Computed values

The (010) surface of InGaAl2Sb4 [Cm] (6.6 Å film) was studied in r²SCAN, where its surface energy σ equals 0.59 J/m^2.
The (110) surface of PbSnS$_{2}$ [P4/mmm] (thickness t = 8.7 Å) was studied in GGA-PBEsol, where its surface energy σ equals 0.32 J/m^2.
The (11$\bar{2}$0) surface of NiAs-type LaI (thickness t = 8.0 Å) was studied in r2SCAN+rVV10, where its surface energy σ equals 0.77 J/m^2.
Within PET-MAD-S 1.6 (machine-learned potential), the (10$\bar{1}$0) surface of LiAgCl$_{2}$ [R$\bar{3}$m] (thickness t = 7.5 Å) is found to have a surface energy σ of 0.35 J/m^2.